Calculated properties

With r2SCAN+rVV10//rev-vdW-DF2, we obtain for the surface reaction AlCl2_ads → AlCl_ads + Cl_ads on single-crystal Ru(0001) (remark: the same calculation in rev-vdW-DF2 missed its lab check) an activation barrier from the adsorbed reactant of 0.04 eV.
Calculations on the reaction Mo(PhEt)* → Mo(cyclo[C(CHCH3)CHCHCHCHCH])* + H* on Mo(321) (PhEt: ethylbenzene) with rev-vdW-DF2 (remark: this method missed its lab check; the barrier may be too low, as DFT didn't follow the whole path) yield an activation barrier from the adsorbed reactant of 0.34 eV.